Simulation summary

## beta′-molybdenum trioxide, (10-1) surface
DFT (r2SCAN) results
surface energy: 0.62 J/m2